First-principles data

1. Ti2PtNiCu2Al2 (space group P-4m2): PBEsol near-Fermi-level density of states (DOS, window half-width ≈ 0.4 eV) 0.480 states/eV per atom
2. TiTaO4 (space group #13): PBEsol near-Fermi-level density of states (DOS, window half-width ≈ 0.4 eV) 0.449 states/eV per atom, spin polarization ratio near the Fermi energy 56.49 %, largest local magnetic moment (spin contribution) 0.618 Bohr magnetons
3. SnGeSi4 (space group #156): HSEsol near-Fermi-level density of states (DOS, window half-width ≈ 0.4 eV) 0.042 states/eV per atom
4. L12 Fe3Ga (space group Pm-3m), Pt substituting for Fe, 8.33% Pt: r2SCAN near-Fermi-level density of states (DOS, window half-width ≈ 0.4 eV) 0.465 states/eV per atom, spin polarization ratio near the Fermi energy -37.16 %, total spin magnetic moment of the cell 27.83 Bohr magnetons, largest local magnetic moment (spin contribution) 2.720 Bohr magnetons
5. YNi2Al3 (space group #191): r2SCAN+rVV10 near-Fermi-level density of states (DOS, window half-width ≈ 0.4 eV) 0.429 states/eV per atom
6. HfTe3 (space group P21/m), Ti substituting for Hf, 1 in 8: HSE06+D3(BJ) near-Fermi-level density of states (DOS, window half-width ≈ 0.4 eV) 0.237 states/eV per atom
7. Mg6ZnAl (space group #12): r2SCAN near-Fermi-level density of states (DOS, window half-width ≈ 0.4 eV) 0.353 states/eV per atom
8. LaZnHfAs3 (space group #11), neutral As on the Zn site, 24 atoms per supercell: optB88-vdW near-Fermi-level density of states (DOS, window half-width ≈ 0.4 eV) 0.231 states/eV per atom
9. BaPt2Al2 (space group #129), neutral Pt self-interstitial, 30 atoms per supercell: r2SCAN+D3(BJ) near-Fermi-level density of states (DOS, window half-width ≈ 0.4 eV) 0.480 states/eV per atom
10. Ga5NAs4 (space group #44), neutral vacant Ga site (next to 1 N), 30 atoms per supercell: PBEsol near-Fermi-level density of states (DOS, window half-width ≈ 0.4 eV) 0.271 states/eV per atom
11. Ca2Ni6Cu3Ag (space group #44): PBEsol near-Fermi-level density of states (DOS, window half-width ≈ 0.4 eV) 0.995 states/eV per atom, CaNi3Cu2–CaNi3Ag2 mixing energy (P6/mmm endmembers as reference) 9.344 meV/atom
12. TiPdIn (space group #194): BEEF-vdW near-Fermi-level density of states (DOS, window half-width ≈ 0.4 eV) 0.803 states/eV per atom
13. Ca3PdAg2 (space group #123), Pd-site Ni, 1 of 4 replaced: r2SCAN near-Fermi-level density of states (DOS, window half-width ≈ 0.4 eV) 0.564 states/eV per atom
14. PtSTe (space group #8): r2SCAN+SOC near-Fermi-level density of states (DOS, window half-width ≈ 0.4 eV) 0.252 states/eV per atom
15. Pd8Zn2Se (space group #123), Se-site P, 1 of 4 replaced: r2SCAN near-Fermi-level density of states (DOS, window half-width ≈ 0.4 eV) 0.629 states/eV per atom
16. Ti6Ga2C (space group #123), Ti-site W (12-fold site), 1 of 24 replaced: PBEsol near-Fermi-level density of states (DOS, window half-width ≈ 0.4 eV) 0.982 states/eV per atom
17. famatinite Cu3SbS4 (space group #121): SOGGA11 near-Fermi-level density of states (DOS, window half-width ≈ 0.4 eV) 0.296 states/eV per atom
18. ordered Hf0.375Ti0.625Si (space group #6): OFR2 near-Fermi-level density of states (DOS, window half-width ≈ 0.4 eV) 0.368 states/eV per atom
19. LiRuO3 (space group #167): HSEsol+SOC (remark: doubtful: a missing or small moment may come from starting with too little spin, or none) near-Fermi-level density of states (DOS, window half-width ≈ 0.4 eV) 0.286 states/eV per atom
20. Cr3GaC2 (space group #194): PBEsol near-Fermi-level density of states (DOS, window half-width ≈ 0.4 eV) 0.980 states/eV per atom, spin polarization ratio near the Fermi energy 7.57 %, largest local magnetic moment (spin contribution) 0.671 Bohr magnetons
21. YRh4Ge2 (space group #136), Rh-site Ru, 1 of 16 replaced: HSE06 near-Fermi-level density of states (DOS, window half-width ≈ 0.4 eV) 0.421 states/eV per atom
22. La2Pd4Ga3Si (space group C222), neutral Pd vacancy (site 3 of 3), 30-atom cell: r2SCAN near-Fermi-level density of states (DOS, window half-width ≈ 0.4 eV) 0.586 states/eV per atom
23. AuIn2 (space group Fm-3m), Ru substituting for In, 25% Ru: r2SCAN near-Fermi-level density of states (DOS, window half-width ≈ 0.4 eV) 0.671 states/eV per atom
24. CaNiGa6 (space group P4/mmm), In substituting for Ga (9-fold site), 1 in 24: LDA near-Fermi-level density of states (DOS, window half-width ≈ 0.4 eV) 0.283 states/eV per atom
25. Au5Ag3In6Sn2 (space group Pmm2), neutral Sn vacancy (next to 1 Ag and 6 Au), 32-atom cell: PBEsol (remark: doubtful) near-Fermi-level density of states (DOS, window half-width ≈ 0.4 eV) 0.349 states/eV per atom
26. Ba2RuFeO6 (space group #225), O-site S, 1 of 24 replaced: PBEsol (remark: not the ground state; doubtful) near-Fermi-level density of states (DOS, window half-width ≈ 0.4 eV) 0.459 states/eV per atom, spin polarization ratio near the Fermi energy 45.90 %, largest local magnetic moment (spin contribution) 3.565 Bohr magnetons
27. Ti5Rh3 (space group P63/mcm): r2SCAN near-Fermi-level density of states (DOS, window half-width ≈ 0.4 eV) 1.086 states/eV per atom
28. Mg2Zn3Al (space group R-3m), Cu substituting for Zn, 1 in 12: r2SCAN near-Fermi-level density of states (DOS, window half-width ≈ 0.4 eV) 0.299 states/eV per atom
29. Nb4Mo3Ni (space group #47): PBEsol near-Fermi-level density of states (DOS, window half-width ≈ 0.4 eV) 0.842 states/eV per atom
30. YIr2Si2 (space group #129), Si-site Zn (5-fold site), with 12.5% zinc: vdW-DF near-Fermi-level density of states (DOS, window half-width ≈ 0.4 eV) 0.472 states/eV per atom
31. HfZr2TaSe8 (space group #10): HSE12 near-Fermi-level density of states (DOS, window half-width ≈ 0.4 eV) 0.223 states/eV per atom
32. MgScCu2Ga2 (space group #164), neutral Ga on the Sc site, 36 atoms per supercell: LDA near-Fermi-level density of states (DOS, window half-width ≈ 0.4 eV) 0.378 states/eV per atom